hybrid DFT (HSE06) run on Sn2Cs3Br4Cl3 in Immm, no. 71 finished: calculated bandgap = 1.42 eV
DFT (r2SCAN) run on SrUO8Se2 in P-1, no. 2 finished: calculated bandgap = 2.23 eV
hybrid DFT (HSE06) run on Au4SnSb2 in C2/c finished: calculated bandgap = 0.00 eV
DFT (r2SCAN) run on Au4PbP10 in R3m finished: calculated bandgap = 0.33 eV
DFT (r2SCAN) run on AuCu2La6 in Immm, no. 71 finished: calculated bandgap = 0.00 eV
hybrid DFT (HSE06) run on NbTi3O8 in C2/m, no. 12 finished: calculated bandgap = 1.04 eV
hybrid DFT (HSE06) run on SnEu2PbTe4 in P4/mmm, no. 123 finished: calculated bandgap = 0.89 eV
hybrid DFT (HSE06) run on PbTlCsF4 in I4mm, no. 107 finished: calculated bandgap = 4.02 eV
hybrid DFT (HSE06) run on C5H7Cl2NO2 in P21/c, no. 14 finished: calculated bandgap = 4.09 eV
hybrid DFT (HSE06) run on Ca3Fe2Zr2SiO12 in I41/acd finished: calculated bandgap = 4.35 eV
hybrid DFT (HSE06) run on Pd2CeGe2 in I4/mmm, no. 139 finished: calculated bandgap = 0.00 eV
hybrid DFT (HSE06) run on GaZn2F8 in P-1, no. 2 finished: calculated bandgap = 0.35 eV
hybrid DFT (HSE06) run on PaK2RbF8 in I-4m2, no. 119 finished: calculated bandgap = 6.74 eV
hybrid DFT (HSE06) run on U2O2Se in P-3m1 finished: calculated bandgap = 0.22 eV
hybrid DFT (HSE06) run on KAg2(SeO3)2 in P-1 finished: calculated bandgap = 0.90 eV
r²SCAN+rVV10 run on AcNaK2Cl6 in P21/c, no. 14 finished: calculated bandgap = 6.09 eV
hybrid DFT (HSE06) run on Hg2ReO5 in P-1 finished: calculated bandgap = 2.40 eV
hybrid DFT (HSE06) run on CuRb2I2Cl2 in Cmce, no. 64 finished: calculated bandgap = 1.95 eV
hybrid DFT (HSE06) run on SrK6Br8 in Fm-3m, no. 225 finished: calculated bandgap = 5.79 eV
hybrid DFT (HSE06) run on UInHgBr6 in P-31c, no. 163 finished: calculated bandgap = 1.34 eV
hybrid DFT (HSE06) run on K2CdCr2O8·2H2O in P-1, no. 2 finished: calculated bandgap = 4.14 eV
r²SCAN+U run on Ag2NiFeF7 in Imma finished: calculated bandgap = 1.22 eV
r²SCAN+U run on Yb2CuWO6 in C2/m finished: calculated bandgap = 0.00 eV
hybrid DFT (HSE06) run on In2CaBaCl6 in R3, no. 146 finished: calculated bandgap = 4.02 eV